Computed values

Formula, System, Functional, Remark, "Segregation energy, 6th atomic layer → 3rd atomic layer (negative = favourable) [eV]"
clean InN(10-10), "neutral Sb atom on N's site, 1.61 nm² cell", RPBE//r2SCAN+rVV10, r2SCAN+rVV10 missed its lab check; includes a rearrangement of the surface, -0.75